compound, case, theory, attractive force drawing Si back to the surface after 54.55 fs [eV/Å], attractive force drawing Si back to the surface after 78.99 fs [eV/Å], attractive force drawing Si back to the surface after 111.68 fs [eV/Å]
"4H-SiC(000-1), with one H on each top C atom", "recoil ejection of Si from the surface, kick along the outward normal to the Si atom, which has 4 Si-C bonds to the surface and lies 1.70 Å below the highest atom, 0.98 nm² cell at 0 K, one trajectory after a recoil of 17.81 eV", r2SCAN molecular dynamics, 2.52, 0.07, 0.25